[PBEsol ΔSCF on r2SCAN+rVV10 geometries] clean AlN(101̄0) slab, Si atom (in C4H12NSi; bonded to 2 C and N, and to N of the surface) of reacted SiMe3(NMe2) (split into C4H12NSi (on Al and N) and CH3 (on Al)), adsorbate coverage of 1.08 per nm² (remark: not checked against measurements; other products may be lower): Si 2p3/2 core-level shift (CLS) referenced to Si with one N and 3 C neighbors in the free SiMe3(NMe2) molecule = 0.39 eV
[r2SCAN+rVV10] vitreous Ga₂O₃, reaction Ga-O + H2O → Ga-OH + H-O of one molecule with one Ga-O bond, at one 1.79 Å bond picked for a low product, with the attacked Ga bonded to 4 O, and the leaving O to 2 Ga at an angle of 103° to the bond, at the transition state (remark: a learned potential made the glass; other bonds change too; the attacked bond doesn't fully break): imaginary wavenumber ν̃‡ with the spectator glass atoms fixed = 719 cm-1, Ga(attacked)–O(leaving) distance = 1.98 Å, distance of the molecule's oxygen atom from the attacked gallium atom = 2.08 Å, separation between the incoming molecule's O and the transferred H = 1.19 Å, internuclear distance r from the migrating H to the leaving-group O = 1.25 Å
[LDA] Pca2₁ ZrO₂ with 6.25% Ti on the cation sites, in-plane lattice fixed to the polar phase's (111) plane at +2% biaxial strain, most stable orientation of this phase, one Zr₃₀Ti₂O₆₄ special quasirandom structure (remark: not checked against measurements): minimum pseudocubic lattice parameter = 5.032 Å, intermediate edge length of the pseudocubic cell = 5.040 Å, longest pseudocubic lattice parameter = 5.255 Å
[PBEsol] antipolar orthorhombic (Pbca) HfO₂ doped with 6.25 cat.% Ce, in-plane lattice fixed to the polar phase's (111) plane at +2% biaxial strain, most stable orientation of this phase, one Hf₃₀Ce₂O₆₄ special quasirandom structure (remark: not checked against measurements): minimum pseudocubic lattice parameter = 5.077 Å, intermediate edge length of the pseudocubic cell = 5.106 Å, longest pseudocubic lattice parameter = 5.277 Å